Computed values

crystal  symmetry  case  method  remark  result
HfZrO4  P-1  Ti on Zr's site, an ordered alloy  DFT-r2SCAN  -  r_min(Ti–O), charge state q = -1 2.03 Å; displacement of Ti from the lattice site in charge state -1 0.05 Å; r_min(Ti–O), charge state q = -2 2.11 Å; displacement of Ti from the lattice site in charge state -2 0.06 Å
amorphous multicomponent oxide with In, Ga and Zn cations in a mole ratio of 2:1:2  -  O atom (bonded to 1 In, 1 Ga and 2 Zn; 3.20 Å from the defect) at interstitial H (charge +1; as a hydroxyl; nearest metals In at 2.5 Å, Zn at 2.7 Å, In at 2.8 Å, Ga at 2.9 Å and In at 3.1 Å)  DFT-r2SCAN  not checked against measurements; a learned potential made the glass; without the cell's charged background, about 0.2 eV higher per unit of positive charge; with the core hole its sign may differ  O 1s XPS binding energy shift (initial-state approximation) referenced to the mean of all O sites in the defect-free film 0.26 eV; initial-state contribution to the O 1s binding energy shift, referenced to the same atom with no defect present 0.06 eV
bare Au(111)  -  ordered monolayer of the phosphonic acid C6H7O3P (R-PO(OH)2 → RPO3H* + ½ H2, R = phenyl), 3.43 molecules per nm², 1 per cell  rev-vdW-DF2  this kind of calculation missed its lab check; without the herringbone reconstruction  height of the monolayer's topmost atom above that of the uncoated surface, excluding hydrogen atoms 6.8 Å
the gas-phase silylation NbCl5 + SiH2Cl2 → Nb(SiHCl2)Cl4 + HCl  -  -  transition-state theory with Eckart tunneling on r2SCAN-D4//ωB97X-D3(BJ)  not checked against measurements  log10 of the high-pressure-limit rate constant (cm³ molecule⁻¹ s⁻¹) at 100 °C -31.6; log10 of the high-pressure-limit rate constant (cm³ molecule⁻¹ s⁻¹) at 200 °C -28.1; log10 of the high-pressure-limit rate constant (cm³ molecule⁻¹ s⁻¹) at 300 °C -25.7; log10 of the high-pressure-limit rate constant (cm³ molecule⁻¹ s⁻¹) at 400 °C -24.0
InGaZnO₄ (amorphous)  -  O atom (bonded to 2 Ga and 1 Zn; 3.89 Å from the defect) at interstitial H (charge -1; as H on metal; nearest metals Zn at 1.6 Å, Zn at 1.7 Å, Zn at 3.0 Å, Ga at 3.1 Å and Zn at 3.2 Å)  DFT-r2SCAN  such values missed their lab check; a learned potential made the glass; usually not the lowest form at this charge  ¹⁷O C_Q 4.66 MHz; EFG tensor asymmetry 0.61
gaseous MoCl(CO)  -  name: carbonylchloromolybdenum  ωB97M-V//ωB97X-D3(BJ)  -  cation relaxation energy (E_relaxed − E_neutral geometry) -0.42 eV
gas-phase dissociation Ru(acac)2⁺ → Ru(acac)⁺ + acac  -  acac: acetylacetonato  ωB97M-V//ωB97X-D3(BJ)  not checked against measurements  0 K dissociation energy 4.41 eV
gas-phase dissociative electron attachment e⁻ + InEt2 → InEt + C2H5⁻  -  -  B2GP-PLYP-D3(BJ)//ωB97X-D3(BJ)  not checked against measurements  E_th (thermochemical, 0 K) 1.18 eV
cubic AlRu  Pm3̄m, no. 221  substitutional Pt on the Ru site at the [001](110) unstable stacking fault  DFT-r2SCAN  this method probably overstates the magnetism  Bader charge on Pt at the site closest to the fault plane -2.07 e; shortest interatomic distance from Pt at the site adjacent to the fault plane (closest site) 2.472 Å; Bader charge of Pt far from the fault -2.29 e; nearest-neighbor distance of Pt far from the fault 2.624 Å
Mg/Ge co-substituted wurtzite AlN with cation-site fractions of 25% Mg and 25% Ge  -  stress-free, one quasi-random Al24Mg12Ge12N48 cell  DFT-HSE06  this method missed its lab check  theoretical bandgap (counting any defect levels) 3.13 eV
fluorine-doped β-Ga₂O₃ (C2/m) at a doping level of 6.3×10²⁰ cm⁻³ (1.11% of the oxygen sites)  -  periodic array of neutral dopants, site beside 3 Ga (1 of them tetrahedral), at the undoped r2SCAN lattice, site symmetry m, no spin-orbit coupling  LAK on r2SCAN geometries  the same calculation in HSE06 missed its lab check; another form is close in energy, and other methods may prefer it  rigid-band optical effective mass of the undoped host along the a axis at the same electron density 0.400 m0; electron optical effective mass along b from the rigid bands of the pristine host at equal carrier density 0.393 m0; m*_opt ⊥ ab (rigid-band model of the undoped host at the same electron density) 0.386 m0
Ta(HN(CH3)2)(N(CH3)2)2(NH2) adsorbed on N-terminated ε-TaN(10-11)  -  -  rev-vdW-DF2  this method missed its lab check  E_f (vs. Ta(s), CH₄(g), NH₃(g), H₂(g)) 0.75 eV
gas-phase dissociation iPr-fmd⁺ (rearranged) → (CH3)2CHNCNCH(CH3)2⁺ + H  -  parent molecule: the neutral radical of the N,N'-diisopropylformamidinato ligand  ωB97M-V//ωB97X-D3(BJ)  not checked against measurements  0 K dissociation energy 4.16 eV
rock salt AlN with In on 50% of the cation sites  -  stress-free, one quasi-random Al24In24N48 cell  HSE06 on r2SCAN+rVV10 geometries  the same calculation in r2SCAN+rVV10 missed its lab check  total energy relative to the wurtzite structure 575.5 meV per formula unit
single Si adatom on bare Si(100), with buckled dimers (p(2×2))  -  -  r2SCAN+rVV10  probably depends on the cell's size  nearest-neighbor Si distance at the saddle point of the minimum-barrier hop 2.32 Å; perpendicular height at the transition state for the most favourable hop, referenced to the clean surface's highest atom 0.92 Å; q_Bader at the saddle point of the easiest hop 0.11 e; Hirshfeld spin moment (absolute value) of the diffusing adatom at the top of the lowest hopping barrier 0.29 μ_B
pair of neutral H and Ni atoms in vacuum  -  lowest electronic state found, relative to the separate atoms  scalar-relativistic ωB97M-V  not checked against measurements  interaction energy at a separation of 0.25 Å 396.6 eV; interaction energy at a separation of 0.3 Å 255.5 eV; interaction energy at a separation of 0.35 Å 169.4 eV; interaction energy at a separation of 0.4 Å 115.3 eV; interaction energy at a separation of 0.45 Å 80.37 eV; interaction energy at a separation of 0.5 Å 57.15 eV
pristine copper (111) substrate  -  surface Cu atom (bonded to 9 Cu, and to Cl of the adsorbate; 0.1 Å above the adsorbate-free surface's top heavy atom; one of 4 alike) beside reacted Si2Cl6 (split into Cl5Si2 (on Cu) and Cl (on Cu)), coverage 1.14 per nm²  r2SCAN on r2SCAN+rVV10 geometries  other products may be lower  ground-state partial charge on Cu from Bader analysis 0.07 e; Bader charge of Cu with the core hole (hole charge included) 0.56 e
pristine iridium (111) substrate  -  F atom (bonded to Ir of the surface) of the adsorbed product of the step MoF6 → MoF5* + F*, coverage 0.98 per nm²  r2SCAN ΔSCF on r2SCAN+rVV10 geometries  not checked against measurements; the product may have lower forms  F 1s CLS vs. Mo-bonded F in gas-phase MoF₆ (WF of the adsorbate-free surface added) -5.89 eV; initial-state term of ΔE_B(F 1s) relative to F attached to Mo in MoF₆ gas, after adding the work function Φ of the adsorbate-free surface -2.71 eV; screening term in ΔE_B(F 1s) relative to Mo-bound F in MoF₆(g), with the adsorbate-free work function φ added to the Fermi-referenced E_B -3.18 eV
the aqueous cleavage of the Si-Ge bond of SiH3-GeH3 (a cluster model of SiGe) by water  -  3 further explicit waters, in pure water, direct path with no adduct  ωB97M-V/C-PCM//B3LYP-D4  this method missed its lab check; in ωB97M-V/SMD it lies below a neighboring minimum, so is no barrier from that side  ΔG(TS2, 2 H transfers) vs. separated reactants at 25 °C 96.3 kJ mol⁻¹
amorphous multicomponent oxide with In, Ga and Zn cations in a mole ratio of 2:1:1  -  O atom (bonded to 1 In and 2 Ga; 2.93 Å from the defect) at an O vacancy (charge +2; the missing O was bonded to 2 In and 2 Zn; nearest metals Zn at 2.2 Å, Zn at 2.4 Å, In at 2.5 Å, In at 2.7 Å and Ga at 2.9 Å)  LAK on r2SCAN geometries  such values missed their lab check; a learned potential made the glass; includes a lasting rearrangement of the glass; the sign means little, as η is near 1  ¹⁷O C_Q 4.53 MHz
bare m-HfO₂(1̄11) surface  -  Al atom (bonded to 3 C, and to O of the surface) of intact adsorbed AlEt3, coverage 0.76 per nm²  PBEsol ΔSCF on r2SCAN+rVV10 geometries  not checked against measurements  binding-energy shift of the Al 2p3/2 photoelectron peak relative to the Al site with 3 Al–C bonds in the gas-phase AlEt3 precursor -1.57 eV
silicon-doped HfO₂ in the polar Pca2_1 phase, Si on 6.25% of cation sites  -  (111) film at -1% biaxial strain, one quasi-random Hf30Si2O64 cell, uniform polarization reversal through the tetragonal structure  r2SCAN+rVV10  not checked against measurements; the tetragonal structure is distorted  barrier height for polarization switching 28.1 meV per formula unit; E_reversed − E_initial (dopants fixed in place) 11.4 meV per formula unit; spontaneous polarization P_s (half the switched charge along c) 40.3 μC/cm2; spontaneous polarisation normal to the film surface, P_s,⊥ 23.9 μC/cm2
tetragonal V₂HfH₄  I4₁/a, no. 88  r2SCAN structure  DFT-PBEsol  -  ballistic-limit conductance per cross-sectional area, current crossing the (001) plane 0.428 ×10¹⁵ S/m²; ballistic-limit conductance per cross-sectional area, current crossing the (100) plane 0.569 ×10¹⁵ S/m²; ballistic-limit conductance per cross-sectional area, current crossing the (110) plane 0.562 ×10¹⁵ S/m²; ballistic-limit conductance per cross-sectional area, current crossing the (101) plane 0.560 ×10¹⁵ S/m²; ballistic-limit conductance per cross-sectional area, current crossing the (111) plane 0.560 ×10¹⁵ S/m²
Ti3B4  Immm  (110) top surface, current along [1-10], single crystal with fully diffuse surfaces  r2SCAN + a Boltzmann size-effect model  not checked against measurements; its bulk resistivity comes from a calculation that missed its lab check  thin-film resistivity at 295 K and 5 nm thickness 28.5 uOhm cm; thin-film resistivity at 295 K and 10 nm thickness 20.7 uOhm cm; thin-film resistivity at 295 K and 20 nm thickness 16.6 uOhm cm
cubic Y₂O₃  Ia3̄, no. 206  vacancy on the O sublattice, charge +1, spin 1/2, about C1 symmetry  r2SCAN on HSE06 geometries  -  summed spin population Σρ(O) 0.27 electrons; summed spin population Σρ(Y) 0.73 electrons
dissociative electron attachment to gas-phase C₂H₅I yielding H⁻ and CH₃CHI  -  parent molecule: iodoethane  PBE0-D3(BJ)//ωB97X-D3(BJ)  not checked against measurements  E_th (thermochemical, 0 K) 3.42 eV
pre-reaction complex of the gas-phase silylation Al(CH₃)₂Cl + SiH₂Cl₂ → Al(SiHCl₂)(CH₃)₂ + HCl  -  singlet  r2SCAN-D4//ωB97X-D3(BJ)  not checked against measurements  enthalpy at 298 K with respect to the infinitely separated reactants -30.6 kJ mol⁻¹
F-covered α-cristobalite SiO₂(101), 4.9 F per nm²  -  etch step (*O)3SiF + CF3(g) → (*O)2SiF• + *OCF3 (CF3• breaking the Si-O back bond, from the O side), 1.63 nm² cell  RPBE//r2SCAN+rVV10  r2SCAN+rVV10 missed its lab check on barriers; other bonds change too; semilocal DFT tends to lower or remove radicals' barriers  barrier height for the reverse reaction 2.02 eV
Ge-I  -  Be at a substitutional site, charge -2, no free-carrier scattering, 1e20 defects/cm³  HSE06 (partly with r2SCAN force constants) + T-matrix and Boltzmann transport  the same calculation in r2SCAN missed its lab check on dopants that give free carriers; from a small supercell, whose images affect the defect strongly  phonon thermal conductivity degradation (T = 300 K) 22 %; defect contribution to the thermal resistivity at 300 K 4.3 m K/kW
In₂O₃ (amorphous)  -  O atom (bonded to 4 In; 3.03 Å from the defect) at an O vacancy (charge +2; the missing O was bonded to 3 In; nearest metals In at 2.4 Å, In at 2.6 Å, In at 2.8 Å, In at 3.8 Å and In at 3.9 Å)  HSE06 on r2SCAN geometries  such values missed their lab check; a learned potential made the glass  ¹⁷O C_Q -4.17 MHz
amorphous TiO₂ surface bearing 4.1 OH groups per nm²  -  reaction O-H* + HfCl4 → O-HfCl3* + HCl at a full inhibitor layer of pyridine (bound by pyridine + H* → C5H6N*; 1.4 per nm²), less one molecule per cell,, 1.46 nm² cell, gas at 10 Pa  transition-state theory on r2SCAN+rVV10  not checked against measurements; one patch of a glass that a learned potential made; with estimated vibrations  log10 of the net rate per site in s⁻¹ at 150 °C, ignoring competing reactions -2.4; log10 of the net rate per site in s⁻¹ at 250 °C, ignoring competing reactions 0.6; log10 of the net rate per site in s⁻¹ at 350 °C, ignoring competing reactions 2.6
Ca/Ta co-substituted wurtzite AlN with cation-site fractions of 16.7% Ca and 8.33% Ta  -  stress-free, one quasi-random Al36Ca8Ta4N48 cell  r2SCAN+rVV10  not checked against measurements  lattice constant a 3.244 Å; cell parameter c 5.114 Å